We ran r2SCAN+rVV10 on the (11-20) facet of CdGa₄As₄S (R3m) and found that its ionisation energy is 5.35 eV.
When NbP₂ (C2/m) is calculated with r2SCAN, the volume is 16.1 Å3/atom.